First-principles data

crystal; space group; theory; calculated band gap E_g [eV]; observed
monoclinic Mg7Ni4V3O16; P2/m; DFT-HSE06; 1.8; -
orthorhombic CdBe3Se4; Pna21; r²SCAN+rVV10; 3.2; -
Ge3N4; P31c; DFT-HSE06; 3.7; -
hexagonal CaSb2O6; P63/mcm; DFT-HSE06; 4.6; CaSb2O6 (layered structure, P-31m): band gap 3.6 eV
Cu6Zn7Al4Se8S8; P1; DFT-HSE06; 2.0; -
tetragonal Be2SiC2; P42/nmc; DFT-HSE06; 1.7; -
monoclinic Bi16NiPtTi14O56; C2; DFT-HSE06; 1.8; -
monoclinic Ba6Ti3O10(O2)2; C2/c; DFT-HSE06; 3.4; -
triclinic TlHf3V8O24; P1; DFT-HSE06; 2.1; -
Al5Si18C20PN4; Pm; DFT-HSE06; 2.5; -
orthorhombic Al2Si6C7O; Pmc21; DFT-HSE06; 3.2; -
orthorhombic Zn2AsBr; Pna21; DFT-HSE06; 2.3; -
orthorhombic K2H2C(CO3); Cmcm; DFT-HSE06; 5.2; -
monoclinic Be7HgPo4Te4; C2; DFT-r2SCAN; 1.9; -
Y3IrGe2; Pnma; DFT-r2SCAN; 0.0; -
CaSi7N10; Pc; DFT-r2SCAN; 4.3; -
GeSiS4; I-4; DFT-HSE06; 3.6; -
cubic Si3As4; P-43m; DFT-HSE06; 0.9; -
rhombohedral Co21PdAl17Te2; R3m; DFT-r2SCAN; 0.0; -
orthorhombic RbTaNb12O33; Pmmm; DFT-HSE06; 3.2; -
rhombohedral Ba3Sr3ScInIr2O12; R32; DFT-HSE06; 3.0; -
tetragonal Ni5CuP4; I-4m2; DFT-r2SCAN; 0.0; -
monoclinic NaMg16Zn15HTe31; Cm; HSEsol; 2.5; -
triclinic Bi4AlGe4O14(AsO4); P-1; DFT-HSE06; 2.9; -
Ca2Cu6Pt7AuO24; P-1; DFT-HSE06; 1.5; -
ternary skutterudite Ge3Ir2S3; R-3; DFT-HSE06; 1.6; -
monoclinic Pb3Ge2O10; C2/m; DFT-HSE06; 0.9; -
tetragonal Ba4ZnO; P4/nmm; DFT-r2SCAN; 0.0; -
triclinic GdY6ScSi8O28; P1; DFT-HSE06; 6.8; -
cubic AgZnF3; Pm-3m; DFT-r2SCAN; 2.0; -
tetragonal MgAl2GeP4; I-42m; DFT-HSE06; 2.2; -
monoclinic ScNb5C6; C2/m; DFT-r2SCAN; 0.0; -